DFT results

cubic BAs in F-43m, Lomer edge dislocation, Burgers vector 1/2⟨110⟩, line along ⟨110⟩, glide plane (001), core structure: 5/7 ring, dipole array with cores 16 Å apart / HSE06 on r²SCAN geometries (remark: this method missed its lab check; the crystal between the cell's cores is strongly sheared) / HOMO position above bulk Ev, both cores considered, bulk bandgap 1.84 eV: 0.27 eV / lowest unoccupied level relative to the bulk VBM (over both cores, bulk band gap 1.84 eV): 1.30 eV
BN in F-43m, Lomer edge dislocation, Burgers vector 1/2⟨110⟩, line along ⟨110⟩, glide plane (001), lowest core structure found, dipole array with cores 11 Å apart / dielectric-dependent r²SCAN hybrid on r²SCAN geometries (remark: the same calculation in HSE06 missed its lab check; the crystal between the cell's cores is strongly sheared) / HOMO position above bulk Ev, both cores considered, bulk bandgap 6.68 eV: 1.76 eV / lowest unoccupied level relative to the bulk VBM (over both cores, bulk band gap 6.68 eV): 5.55 eV
cubic CdTe in F-43m, Lomer edge dislocation, Burgers vector b = 1/2⟨110⟩, ξ = ⟨110⟩, glide on (001), lowest-energy core configuration among those tried, dipole supercell, d_core–core = 23 Å / HSE06 on r²SCAN geometries (remark: this method missed its lab check; the cell has little or no gap, so it may not be converged; the crystal between the cell's cores is strongly sheared) / HOMO position above bulk Ev, both cores considered, bulk bandgap 1.52 eV: 0.89 eV / lowest unoccupied level relative to the bulk VBM (over both cores, bulk band gap 1.52 eV): 1.26 eV
cubic ZnSe in F-43m, Frank partial of vacancy type, b = 1/3⟨111⟩, line direction ⟨110⟩, stacking fault on (111), lowest-energy core structure found, dislocation dipole array with core separation 17 Å / dielectric-dependent r²SCAN hybrid on r²SCAN geometries (remark: the same calculation in HSE06 missed its lab check) / HOMO position above bulk Ev, both cores considered, bulk bandgap 2.83 eV: 0.91 eV / lowest unoccupied level relative to the bulk VBM (over both cores, bulk band gap 2.83 eV): 2.55 eV
cubic ZnTe in F-43m, 30° Shockley partial, Burgers vector 1/6⟨112⟩, line along ⟨110⟩, glide plane (111), core structure: glide set, unreconstructed, dipole array with cores 20 Å apart / dielectric-dependent r²SCAN hybrid on r²SCAN geometries (remark: the same calculation in HSE06 missed its lab check) / HOMO position above bulk Ev, both cores considered, bulk bandgap 2.5 eV: 0.63 eV / lowest unoccupied level relative to the bulk VBM (over both cores, bulk band gap 2.5 eV): 2.25 eV
cubic ZnS in F-43m, perfect 60° dislocation, Burgers vector 1/2⟨110⟩, line along ⟨110⟩, glide plane (111), core structure: glide set, with a 5/7 ring and a single period, dipole array with cores 19 Å apart / dielectric-dependent r²SCAN hybrid on r²SCAN geometries (remark: the same calculation in HSE06 missed its lab check) / HOMO position above bulk Ev, both cores considered, bulk bandgap 3.95 eV: 1.54 eV / lowest unoccupied level relative to the bulk VBM (over both cores, bulk band gap 3.95 eV): 3.17 eV
hexagonal SiC in P63mc, basal 90° Shockley partial, 4H polytype, Burgers vector 1/3⟨1-100⟩, line along ⟨11-20⟩, glide plane (0001), core structure: glide set, with the single-period reconstruction, dipole array with cores 19 Å apart / r²SCAN (remark: the same calculation in HSE06 missed its lab check) / HOMO position above bulk Ev, both cores considered, bulk bandgap 2.61 eV: 0.50 eV / lowest unoccupied level relative to the bulk VBM (over both cores, bulk band gap 2.61 eV): 2.07 eV
Si in Fd-3m, perfect screw dislocation, Burgers vector 1/2⟨110⟩, line along ⟨110⟩, core structure: shuffle set, in the middle of a six-membered ring, dipole array with cores 19 Å apart / r²SCAN (remark: the same calculation in HSE06 missed its lab check) / E_HOMO − E_VBM(bulk), with bulk Eg = 0.77 eV: 0.24 eV / energy of the lowest empty state with respect to the top of the bulk valence band, at a bulk energy gap of 0.77 eV: 0.45 eV
hexagonal InN in P63mc, threading edge (a-type) dislocation, slip vector 1/3⟨11-20⟩, slip plane (1-100), line sense [0001], minimum-energy core found, supercell with a ±b pair spaced 19 Å apart / HSE06 on r²SCAN geometries (remark: this method missed its lab check; a filled level lies in the conduction band, which a lone core would probably empty) / E_HOMO − E_VBM(bulk), with bulk Eg = 0.68 eV: 0.83 eV / energy of the lowest empty state with respect to the top of the bulk valence band, at a bulk energy gap of 0.68 eV: 1.06 eV
GaN in P63mc, basal 90° Shockley partial, Burgers vector 1/3⟨1-100⟩, line along ⟨11-20⟩, glide plane (0001), lowest core structure found, dipole array with cores 15 Å apart / r²SCAN (remark: the same calculation in HSE06 missed its lab check) / HOMO position above bulk Ev, both cores considered, bulk bandgap 2.37 eV: 0.70 eV / lowest unoccupied level relative to the bulk VBM (over both cores, bulk band gap 2.37 eV): 1.90 eV
cubic InP in F-43m, Frank partial of vacancy type, b = 1/3⟨111⟩, line direction ⟨110⟩, stacking fault on (111), lowest-energy core structure found, dislocation dipole array with core separation 18 Å / dielectric-dependent r²SCAN hybrid on r²SCAN geometries (remark: the same calculation in HSE06 missed its lab check) / HOMO position above bulk Ev, both cores considered, bulk bandgap 1.5 eV: 0.12 eV / lowest unoccupied level relative to the bulk VBM (over both cores, bulk band gap 1.5 eV): 1.48 eV
cubic AlP in F-43m, perfect screw dislocation, Burgers vector 1/2⟨110⟩, line along ⟨110⟩, core structure: glide set, reconstructed with a double period, dipole array with cores 19 Å apart / r²SCAN (remark: the same calculation in HSE06 missed its lab check) / E_HOMO − E_VBM(bulk), with bulk Eg = 1.92 eV: 0.30 eV / energy of the lowest empty state with respect to the top of the bulk valence band, at a bulk energy gap of 1.92 eV: 1.82 eV
ZnO in P63mc, basal 30° Shockley partial, Burgers vector 1/3⟨1-100⟩, line along ⟨11-20⟩, glide plane (0001), core structure: glide set, unreconstructed, dipole array with cores 15 Å apart / HSE06 on r²SCAN geometries (remark: this method missed its lab check) / HOMO position above bulk Ev, both cores considered, bulk bandgap 2.54 eV: 1.05 eV / lowest unoccupied level relative to the bulk VBM (over both cores, bulk band gap 2.54 eV): 2.29 eV
cubic GaAs in F-43m, Frank partial of vacancy type, b = 1/3⟨111⟩, line direction ⟨110⟩, stacking fault on (111), lowest-energy core structure found, dislocation dipole array with core separation 18 Å / r²SCAN (remark: the same calculation in HSE06 missed its lab check) / HOMO position above bulk Ev, both cores considered, bulk bandgap 0.96 eV: 0.08 eV / lowest unoccupied level relative to the bulk VBM (over both cores, bulk band gap 0.96 eV): 0.85 eV
cubic BP in F-43m, 30° Shockley partial, Burgers vector 1/6⟨112⟩, line along ⟨110⟩, glide plane (111), core structure: glide set, with its core atoms paired along the line, dipole array with cores 15 Å apart / r²SCAN (remark: the same calculation in HSE06 missed its lab check) / HOMO position above bulk Ev, both cores considered, bulk bandgap 1.42 eV: 0.15 eV / lowest unoccupied level relative to the bulk VBM (over both cores, bulk band gap 1.42 eV): 1.15 eV
cubic Ge in Fd-3m, perfect screw dislocation, Burgers vector 1/2⟨110⟩, line along ⟨110⟩, core structure: glide set, reconstructed with a double period, dipole array with cores 20 Å apart / r²SCAN (remark: the same calculation in HSE06 missed its lab check) / E_HOMO − E_VBM(bulk), with bulk Eg = 0.34 eV: 0.05 eV / energy of the lowest empty state with respect to the top of the bulk valence band, at a bulk energy gap of 0.34 eV: 0.15 eV